First-principles data

compound, space group, system, expt., method, remark, result
dissociation of adsorbed N2 into 2 adsorbed N atoms on Si/Ti-terminated Ti5Si3(0001), -, -, -, harmonic transition-state theory on r²SCAN+rVV10//rev-vdW-DF2, "the same calculation in rev-vdW-DF2 missed its lab check on barriers; run without spin, with rev-vdW-DF2's change with spin added; the program warned about an electronic state; an adsorbed atom has sunk below the surface", "log10(k_rev/s⁻¹) at 300 °C, per site at unit coverages -49.1"
"AlN(10-10) terminated by one NH2 per top Al and one H per top N, after NH2→Br substitution of 2.2 per nm²", -, in-plane supercell area: 0.93 nm2, -, r²SCAN+rVV10, -, broken back-bond count per simulation cell 0
Al(CH3)-covered Al/Cu-terminated θ-CuAl2(101) surface, -, periodic surface cell of 1.41 square nanometres, -, optB88-vdW//rev-vdW-DF2, not checked against measurements, "adsorbate formation energy averaged over the layer, 0.7 nm⁻², with chemical potentials set by Al(s), CH4(g) and H2(g) 0.17 eV; adsorbate formation energy averaged over the layer, 4.3 nm⁻², with chemical potentials set by Al(s), CH4(g) and H2(g) 0.07 eV; adsorbate formation energy averaged over the layer, 5.7 nm⁻², with chemical potentials set by Al(s), CH4(g) and H2(g) 0.03 eV; adsorbate formation energy averaged over the layer, 7.1 nm⁻², with chemical potentials set by Al(s), CH4(g) and H2(g) 0.04 eV; adsorbate formation energy averaged over the layer, 8.5 nm⁻², with chemical potentials set by Al(s), CH4(g) and H2(g) 0.12 eV; adsorbate formation energy averaged over the layer, 9.9 nm⁻², with chemical potentials set by Al(s), CH4(g) and H2(g) 0.25 eV"
Pt(111) (clean surface), -, "surface Pt atom (bonded to 9 Pt, and to Cl and Ta of the adsorbate; 0.2 Å above the adsorbate-free surface's top heavy atom) beside the adsorbed product of the step TaCl5 → TaCl4* + Cl*, 0.94 nm⁻² coverage", -, r²SCAN+rVV10, the program warned about the relaxation's electronic state; the product may have lower forms, min. Pt-Pt bond distance 2.77 Å; largest bonded Pt–Pt distance 2.91 Å; Pt–Cl bond length to the adsorbate 2.50 Å; Pt–Ta bond length to the adsorbate 2.91 Å
"bare, unpassivated (100) TiN", -, "surface Ti atom (bonded to 5 N, and to N of the adsorbate; 0.1 Å below the adsorbate-free surface's top heavy atom) beside intact adsorbed SiH3(NMe2), 0.86 nm⁻² coverage", -, RPBE ΔSCF on r²SCAN+rVV10 geometries, "its lab check passed, but had no case like this; its calibration, in a metal, may not carry over", "Ti 2p3/2 core-level binding energy (CLBE, Fermi-level reference, aligned to one measured peak) 454.76 eV"
amorphous gallium-zinc oxide (5:1 Ga:Zn), -, "O atom (bonded to 3 Ga; 3.35 Å from the defect) at interstitial H (charge +1; as a hydroxyl; nearest metals Ga at 2.4 Å, Ga at 2.4 Å, Ga at 2.4 Å, Ga at 2.5 Å and Ga at 2.9 Å)", -, LAK on r²SCAN geometries, such values missed their lab check; a learned potential made the glass, nuclear quadrupole coupling constant C_Q of ¹⁷O 5.22 MHz
"layered hexagonal phase of GaN containing magnesium at 8.33% and titanium at 8.33% of the cation sites, constrained to stay flat", -, "film constrained in plane to the (0001) net of the wurtzite phase, equibiaxial strain 0%, alloy modeled by one Ga40Mg4Ti4N48 SQS", -, r2SCAN meta-GGA, not checked against measurements, ΔE relative to the wurtzite film 454.3 meV per formula unit
gas-phase reaction between WO2Cl2 and GeH2 yielding the insertion product WO2(GeH2Cl)Cl, -, -, -, ωB97X-D3(BJ), -, "W–Cl bond distance (reacting bond, first reactant) 2.25 Å; Mayer's bond order for the reacting tungsten-chlorine bond in the first-listed reactant 1.09; atomic charge of W in the first reactant from Hirshfeld population analysis 0.78 e"
antipolar Pbca-HfO2 with 3.12% of the host cations replaced by calcium and 3.12% by molybdenum, -, "zero stress, one Hf30CaMoO64 special quasirandom structure (SQS)", -, r2SCAN meta-GGA, not checked against measurements, calculated bandgap (counting any defect levels) 2.09 eV
AlMo3, Pm-3n, -, a = 4.95 Å (A15), r2SCAN meta-GGA, -, length of lattice vector a 4.947 Å
AlSb, F-43m, "Si on Al's site at the Sb core of the 30° Shockley partial, Burgers vector 1/6⟨112⟩, line along ⟨110⟩, glide plane (111), core structure: glide set, with its core atoms paired along the line, one defect per 17.5 Å of line", -, HSE06 on r²SCAN geometries, "the same calculation in r2SCAN missed its lab check in Si; the core shifts or is rebuilt, so it depends on the defects' spacing; includes the potential of a charged line, which depends on the cell", "Eb to the dislocation (Eb > 0 attractive), EF − E_VBM = 0.14 eV 0.06 eV; Eb to the dislocation (Eb > 0 attractive), EF − E_VBM = 1.01 eV 0.56 eV"
unterminated a-Al2O3 slab, -, "etch step *AlBr + HBr(g) → *AlBr-Br + H (on 1 Br) (HBr splitting its H-Br bond; once the site has reacted with 1 HBr), site Al initially bonded to O (1.71 Å), O (1.79 Å), O (1.82 Å) and Br (2.27 Å), 1.11 nm² cell", -, r²SCAN+rVV10, not checked against measurements; one patch of a glass that a learned potential made, adsorption energy E_ads before reaction (negative = exothermic) -0.61 eV